Be2Si (space group Fm-3m)
functional: GGA-PBEsol
theoretical band-gap energy: 0.0 eV